Computed values

Q: What does DFT (PBEsol) give for hexagonal KCoO2 [#194] (remark: without LO-TO splitting)?
A: The highest phonon wavenumber at q = 0 (without LO–TO splitting) is 581 cm^-1.

Q: What does SevenNet-l3i5 (machine-learned potential) give for rhombohedral CdSnSTe [#160] (remark: without LO-TO splitting)?
A: The highest phonon wavenumber at q = 0 (without LO–TO splitting) is 217 cm^-1.

Q: What does SevenNet-l3i5 (machine-learned potential) give for trigonal Ni3Pd6Sn2Bi [#156] (remark: without LO-TO splitting)?
A: The highest phonon wavenumber at q = 0 (without LO–TO splitting) is 216 cm^-1.

Q: What does PET-OMat-S (machine-learned potential) give for tetragonal NaBaAgTiS4 [#82] (remark: without LO-TO splitting)?
A: The highest phonon wavenumber at q = 0 (without LO–TO splitting) is 399 cm^-1.